DFT results

At the r2SCAN+rVV10 level, K3WS4 (Pnma) shows a ⟨q_Bader⟩(K) of 0.83 e, a ⟨q_Bader⟩(W) of 1.65 e and a ⟨q_Bader⟩(S) of -1.03 e.
According to r²SCAN, La2RhPd3Al4 (P-4m2) has a ⟨q_Bader⟩(La) of 1.55 e, a ⟨q_Bader⟩(Rh) of -1.89 e, a ⟨q_Bader⟩(Pd) of -2.31 e and a ⟨q_Bader⟩(Al) of 1.43 e.
At the r²SCAN level, tricalcium orthophosphate (P21/c) shows a ⟨q_Bader⟩(Ca) of 1.66 e, a ⟨q_Bader⟩(P) of 3.87 e and a ⟨q_Bader⟩(O) of -1.59 e.
According to r2SCAN+rVV10, La4P2Se (R-3m) has a ⟨q_Bader⟩(La) of 1.28 e, a ⟨q_Bader⟩(P) of -1.85 e and a ⟨q_Bader⟩(Se) of -1.41 e.
At the r2SCAN+U level, BaMgMnF7 (P21/c) shows a ⟨q_Bader⟩(Ba) of 1.77 e, a ⟨q_Bader⟩(Mg) of 1.79 e, a ⟨q_Bader⟩(Mn) of 2.05 e and a ⟨q_Bader⟩(F) of -0.80 e.
According to r²SCAN, Ba3AgZn2 (P4/mmm) has a ⟨q_Bader⟩(Ba) of 1.08 e, a ⟨q_Bader⟩(Ag) of -1.10 e and a ⟨q_Bader⟩(Zn) of -1.07 e.
According to r²SCAN, MgHf3Co4 (R-3m) has a ⟨q_Bader⟩(Mg) of 1.56 e, a ⟨q_Bader⟩(Hf) of 1.37 e and a ⟨q_Bader⟩(Co) of -1.42 e.
According to r²SCAN, PdCu14Si (Amm2) has a ⟨q_Bader⟩(Pd) of -0.48 e, a ⟨q_Bader⟩(Cu) of 0.02 e and a ⟨q_Bader⟩(Si) of 0.21 e.